## LaCu₂GaGe (P4/nmm), (100) facet, 6.3 Å thick film
PET-MAD-S 1.6 (machine-learned potential) results
surface energy σ: 1.3 J m⁻²

## LaYAgAl (P4mm), (110) facet, 7.6 Å thick film
rev-vdW-DF2 results
remark: doubtful: it includes the strain energy of another functional's geometry
surface energy σ: 1.1 J m⁻²

## HfZr6In (P4/mmm), neutral Hf interstitial, 32-atom cell, from the pure elements
PBEsol results
formation energy: 3.3 eV

## Sc5Ru4Ga (P4/mmm), (101) surface, 9.4 Å film
LDA results
work function Φ: 3.9 eV

## CaLaPd₅As₂ (P4/mmm), neutral Pd monovacancy (12-fold site), 36-atom simulation cell
HSE06 results
DOS within ~0.4 eV of EF: 0.288 states/eV per atom

## Ca3Mg4Ge4 (C2/m), Zn substituting for Ge (6-fold site), 1 in 12
r2SCAN results
lattice parameter a: 8.637 Å
length of lattice vector b: 14.93 Å
lattice parameter c: 4.485 Å
mean dopant-site bond length (CN = 6): 2.719 Å
atomic volume change ΔΩ/Ω0: 0.396 %

## In₃N₂P (Imm2), (100) facet, 7.4 Å thick film
PBEsol results
electron affinity: 4.5 eV

## PtNi₃ (R3̄m), (112̄0) facet, 3.9 Å thick film
PBEsol results
DOS within ~0.2 eV of EF: 1.812 states/eV per atom
spin polarization around the Fermi energy: -71.71 %
max. atomic spin moment ms: 0.871 Bohr magnetons

## KHO (P2₁/c), neutral interstitial He, 24-atom simulation cell
DSH results
theoretical largest spacing between adjacent energy levels near the Fermi level: 8.489 eV
theoretical E_LUMO − E_HOMO: 8.489 eV

## La3NTe3 (C2/m), C substituting for N, 1 in 4
PBEsol results
substitution energy: 3.9 eV

## Co₂Al₅ (P6₃/mmc), substitutional Ga impurity at the Al site (next to 10 Al and 3 Co), 1/20 substitution
r2SCAN results
DOS within ~0.4 eV of EF: 0.254 states/eV per atom

## Cs₂TaBr₆ (P3̄m1)
LDA results
DOS within ~0.2 eV of EF: 1.064 states/eV per atom